DFT results

Calculations on Sigma-3 (111̄)/(1̄1̄5)[11̄0] asymmetric tilt grain boundary in face-centered cubic Rh with RPBE (remark: the same calculation in r2SCAN missed its lab check) yield a grain-boundary energy, γGB of 1.141 J/m2.

Calculations on interstitial F at the coincidence interface of Si-terminated CoSi2(111) with bcc Ta(110) (areal solute density 1/1.22 nm⁻², commensurate 5:8 surface cells, θ = 24.7°, ε(Ta) = 0.5%, -1.5%) with DFT (PBEsol) (remark: not checked against measurements; an idealized interface, with no sites tried inside the Ta) yield a minimum segregation energy over all sites, referenced to an interstitial site in bulk CoSi₂ (negative = attractive) of -2.19 eV.

Calculations on a Si atom (bonded to 4 O at 1.53 to 1.69 Å; 1.5 Å from the defect's centre; 4.0 Å into the amorphous SiO2 from the interface) at an O dangling bond (backed by one Si) (charge -1; 5.5 Å into the amorphous SiO2 from the interface) in a stack of SiO₂ on Si₀.₇₅Ge₀.₂₅(001) biaxially strained to the Si lattice constant with HSE06 ΔSCF (remark: atoms' shifts narrowly missed their lab check; one small model of the interface; the alloy is an ordered stand-in; the frozen core made Si's shifts 12% too large in test molecules) yield a Si 2p chemical shift relative to the same atom in the absence of the defect of -2.73 eV.

Calculations on the decomposition of adsorbed Ta(NH₃)F to adsorbed Ta(NH₃) and adsorbed F on the nitrogen-terminated (101̄1) face of ε-TaN with harmonic transition-state theory on RPBE//rev-vdW-DF2 yield a log10 of the forward rate coefficient in s⁻¹ at 200 °C of 1.0, a log10 of the forward rate coefficient in s⁻¹ at 300 °C of 3.0, a log10 of the forward rate coefficient in s⁻¹ at 400 °C of 4.4 and a log10 kb (s⁻¹ per site, unit coverages) at 300 °C of 4.6.

With PBEsol on r2SCAN geometries, we obtain for an Ir atom inserted into amorphous TaB₂ (geometry-optimized from the largest cavities, site average) (remark: not checked against measurements; a learned potential made the glass) a solution energy with respect to elemental bulk Ir of 0.01 eV.

Calculations on Ce-substituted ZrO₂ (monoclinic, P21/c) with a Ce cation fraction of 3.12% (σ = 0, single SQS configuration, Zr₃₁CeO₆₄) with hybrid DFT (HSE06) (remark: not checked against measurements) yield a calculated energy band gap (counting any defect levels) of 4.23 eV.

With DFT (r2SCAN), we obtain for a nearest-neighbor B_{Si}–Hᵢ pair in 4H-SiC (global-minimum configuration found for each charge state) (remark: not checked against measurements) an Ω_rel at q = 0 of -1.3 Å^3, a slope of the defect formation energy versus biaxial strain in the (001) plane (tensile positive) for charge state 0 of 177 meV/% and a strain derivative of the defect formation energy under uniaxial tension along [100], charge state 0 of 71 meV/%.

Calculations on an O atom (neighbours In at 2.09 Å (which has 5 O), Ga at 2.11 Å (5 O), In at 2.28 Å (5 O), In at 2.31 Å (6 O); 2.58 Å from the defect) at an O vacancy (charge +1; the missing O was bonded to 3 In and 1 Ga; nearest metals In at 1.9 Å, In at 2.0 Å, Ga at 2.4 Å, In at 2.8 Å and Zn at 3.3 Å) in amorphous In-Ga-Zn oxide (In:Ga:Zn = 2:1:1) with HSE06 on r2SCAN geometries (remark: not checked against measurements; a learned potential made the glass; it may ionize in a larger cell; this form is never the stable one in HSE06) yield an isotropic hyperfine interaction constant of the ¹⁷O nucleus of -73.9 MHz, a ¹⁷O HFC tensor principal value of least magnitude of -64.8 MHz, a principal ¹⁷O HFCC (middle in magnitude) of -65.0 MHz and a ¹⁷O hyperfine principal value (largest in magnitude) of -91.9 MHz.

Calculations on an O atom (bonded to 2 In and 1 Ga; 2.98 Å from the defect) at an O vacancy (charge 0; the missing O was bonded to 2 In and 1 Ga; nearest metals Ga at 1.6 Å, In at 2.0 Å, In at 2.2 Å, Ga at 3.0 Å and In at 3.5 Å) in amorphous In-Ga oxide (In:Ga = 3:1) with DFT (r2SCAN) (remark: not checked against measurements; a learned potential made the glass; with the core hole its sign may differ) yield an initial-state O 1s core-level binding energy shift relative to the O average in the defect-free film of 0.01 eV and an initial-state contribution to the O 1s binding energy shift, referenced to the same atom with no defect present of 0.18 eV.

With DFT (r2SCAN), we obtain for the Σ17 (334)[1-10] symmetric tilt grain boundary in fcc Cu (remark: this method missed its lab check; a lower structure may exist; may depend on the cell's size) a grain-boundary energy γGB of 0.61 J/m2 and a ΔV/A of 0.07 Å.

Calculations on the dissociation of MoSCl⁻ into MoCl and S⁻ in the gas phase with ωB97M-V//ωB97X-D3(BJ) (remark: not checked against measurements; unsure, as CCSD(T) disagrees) yield an energy of dissociation at 0 K of 4.16 eV.

Calculations on gaseous Hf(MeCp) (name: (methylcyclopentadienyl)hafnium) with CCSD(T)//ωB97X-D3(BJ) (remark: not checked against measurements; spin-contaminated; a ground state's spin is unsure; more diffuse functions might bind the anion more) yield an AEA of 0.37 eV.

Calculations on Si substituting for Ni at the coincidence interface of Si-terminated NiSi2(111) with Ti-terminated TiN(111) (substituting on the most open Ni site, one antisite atom per 0.88 nm², matched at 7:12 surface cells, rotated by 10.9°, TiN strained by -2.8% and -2.8%) with DFT (r2SCAN) (remark: not checked against measurements; an idealized interface, with no sites tried inside the TiN) yield an energy change on moving the solute from a substitutional site in bulk NiSi₂ to the segregation site of -0.94 eV.

With ωB97X-D3(BJ), we obtain for gaseous Cu(thd) (name: (2,2,6,6-tetramethyl-3,5-heptanedionato)copper) a Cu Hirshfeld charge of 0.41 e and a Hirshfeld charge on the 2,2,6,6-tetramethyl-3,5-heptanedionato ligand of -0.41 e.

With ωB97M-V//r2SCAN+rVV10 with a CCSD(T) cluster correction, we obtain for the etch step (*O)2SiF2 + HCl(g) → (*O)SiClF2 + *OH (HCl breaking the Si-O back bond; once the site has reacted with 1 HF) on α-cristobalite SiO2(101) with 4.9 single silanols per nm² (1.63 nm² cell) (remark: r2SCAN+rVV10 missed its lab check on barriers) an intrinsic barrier from the adsorbed state of 1.84 eV, a transition-state energy relative to the separated reactants of 1.40 eV and an activation energy of the reverse reaction of 1.09 eV.

Calculations on vacancy-mediated Cu diffusion in Mo₂N (I4₁/amd) (substitutional on the Mo site, paired with V_Mo) with DFT (r2SCAN) (remark: not checked against measurements; the host's order may not be its lowest; the perfect host can distort, which makes this less sure; may not be converged with the cell's size) yield a solute–vacancy binding enthalpy at 0 K (positive when the pair is bound) of -0.16 eV.

With scalar-relativistic PBE0, we obtain for a pair of neutral As atoms in vacuum (pair energy minus the sum of the isolated-atom energies, lowest state found) (remark: not checked against measurements) an interatomic potential at 0.25 Å of 11014.9 eV, an interatomic potential at 0.3 Å of 7176.3 eV, an interatomic potential at 0.35 Å of 4755.5 eV, an interatomic potential at 0.4 Å of 3306.2 eV, an interatomic potential at 0.45 Å of 2372.9 eV and an interatomic potential at 0.5 Å of 1724.7 eV.

With rev-vdW-DF2, we obtain for Al(N(CH₃)₂)2Br on Al/Sc-terminated Al₃Sc(111) a ΔZPE_ads of 0.04 eV, a net Bader charge of the adsorbate of -0.74 e, a Δφ on adsorption at 1.16 nm² per adsorbate of -0.24 eV and a highest adsorbate normal-mode frequency (harmonic approximation) of 3032 cm⁻¹.

Calculations on the gas-phase dipolar dissociation e⁻ + Si(CF₃)Cl₃ → SiCl₃⁻ + CF₃⁺ + e⁻ with CCSD(T)//ωB97X-D3(BJ) (remark: not checked against measurements) yield a thermochemical threshold at 0 K of 9.79 eV.

With PBEsol ΔSCF on r2SCAN+rVV10 geometries, we obtain for a surface Ni atom (bonded to 4 Si, and to O of the adsorbate; 0.1 Å above the adsorbate-free surface's top heavy atom) beside intact adsorbed RuO4 on clean NiSi(010) (Pnma setting, b the shortest axis) (adsorbed at an areal density of 0.89/nm²) (remark: its lab check passed, but had no case like this; the thin slab distorts; the surface is metastable, as it has a lower form; partly dissociated, with a bond stretched by over 18%; at best metastable, as a reacted form is lower) a ΔEB(Ni 2p3/2) relative to the substrate line of -0.39 eV.

With DFT (r2SCAN), we obtain for an oxygen vacancy (V_O) in the vicinity of the β-Ga₂O₃(2̄01)/amorphous Al₂O₃ interface (0.7 Å into the amorphous Al2O3 from interface 2, at a site bonded to 2 Al + 2 Ga, Fermi level at the VBM of β-Ga2O3, against O2 molecules) (remark: one site in one model; not checked against measurements) a defect formation energy in charge state +1 of 2.88 eV and a defect formation energy in charge state 0 of 5.71 eV.

With DFT (PBEsol), we obtain for V_{O}-mediated F_{O} diffusion in monoclinic HfO₂ (path: the lowest for long-range travel within one plane, charge +3) (remark: the pair may not be bound; a rival form or path lies close; not checked against measurements) a volume of migration, defined as +∂Em/∂p of -2.7 Å^3, a strain derivative of the migration barrier for biaxial strain in the (001) plane (tensile positive) of 16 meV/% and a strain derivative of the migration barrier for uniaxial stress along [100] (tensile strain positive) of 3 meV/%.

With DFT (r2SCAN), we obtain for a Sn_{Ti} center in C54 TiSi₂ (remark: not checked against measurements) an algebraically smallest eigenvalue of Pij, the elastic dipole tensor (positive if the crystal expands) of 5.5 eV, a middle principal value of the elastic dipole tensor Pij (positive = expands the crystal) of 10.9 eV and a largest principal value of the elastic dipole tensor (positive for lattice expansion) of 15.2 eV.

With ωB97M-V//r2SCAN+rVV10, we obtain for the reaction OH* + Hhfac → hfac* + H2O (Hhfac = hexafluoroacetylacetone (enol)) on OH-terminated amorphous Al₂O₃ (7.2 OH nm⁻²) (1.11 nm² surface unit cell) (remark: not checked against measurements; one patch of a glass that a learned potential made; the slab has a lower form) an energy change of reaction from isolated reactants to adsorbed products of -1.48 eV, a ΔE_rxn (separated reactants → separated products) of -0.15 eV and an energy cost of desorbing the volatile by-product of 1.33 eV.